First-principles data

Within LDA, ordered Ba0.25Ca0.75Se (P4/mmm, No. 123) is found to have a hole effective mass (harmonic mean over directions) of 0.358 m_e.